Crystal; Case; Method; Remark; Result
α-cristobalite SiO2(101) at a hydroxyl coverage of 4.9 nm⁻² (one OH per silanol Si); "reaction O-SiHMe(OEt)* + H2O → O-SiHMe(OH)* + EtOH (co-reactant's ligand exchange; following O-H* + SiHMe(OEt)2 → O-SiHMe(OEt)* + EtOH; the grafted Si is bonded to one O of the surface), calculated in a cell of 1.63 square nanometers"; r2SCAN+rVV10; not checked against measurements; "ΔE_ads of the pre-reaction complex (negative when bound) -0.79 eV; reaction energy with reactants and products at infinite separation 0.06 eV; net energy change from isolated reactants to isolated products at the most favorable site examined 0.00 eV; reaction energy ΔE from non-interacting reactants to adsorbed products, desorption not included -0.80 eV; desorption energy of the gas-phase product 0.86 eV"
Si(100)-(2×1):Cl with one Cl per dimer atom; "etch step Cl2(g) → Cl (held as an anion, near the surface but with no covalent bond to it) + Cl (on the site's own Si and its neighbour Ge), with the surface's Si-Ge parted (the first reaction of Cl2 near the Si-Ge back bond of (*Ge)2(*GeCl)SiCl; Ge in place of three of the site's Si neighbours), computational cell spanning 1.18 nm² in the surface plane"; HSE06-D3(BJ)//r2SCAN+rVV10 with a ωB97M-V cluster correction; not checked against measurements; "ΔE_ads prior to reaction (< 0 when bound) -0.18 eV; reaction energy from separated reactants to product 0.33 eV"
β-Si3N4(0001) surface with 6.0 NH2 groups and 6.0 NH groups per nm²; etch step (*N)2(*NH)SiCl + H2O(g) → (*N)2(*NH)Si(OH) + HCl(g) (H2O replacing Cl), computational cell spanning 1.50 nm² in the surface plane; HSE06-D3(BJ)//r2SCAN+rVV10; not checked against measurements; "ΔE_ads prior to reaction (< 0 when bound) -0.41 eV; ΔE_rxn with reactants and products at infinite separation 0.13 eV; net energy change from separated reactants to separated products at the best site located -0.21 eV; adsorbed product complex energy with respect to the isolated reactants -0.16 eV"
Ge(111) surface with each topmost Ge atom bonded to one H atom; etch step (*Ge)GeH2F + HF(g) → *GeH + GeH2F2(g) (HF breaking the last Ge-Ge back bond), computational cell spanning 1.25 nm² in the surface plane; rev-vdW-DF2//r2SCAN+rVV10; not checked against measurements; "ΔE_ads prior to reaction (< 0 when bound) -0.39 eV; ΔE_rxn with reactants and products at infinite separation 0.00 eV; adsorbed product complex energy with respect to the isolated reactants -0.12 eV; desorption energy of the gas-phase product 0.12 eV"